Calculated properties

Task: estimate the r2SCAN-L result for Ta₈Nb₂MoW [I4/mmm, tetragonal] (remark: doubtful: it includes the strain energy of another functional's geometry).
Answer: energy relative to the composition-weighted average of Ta₄NbW and Ta₄NbMo in their P4/mmm forms 0.664 meV per atom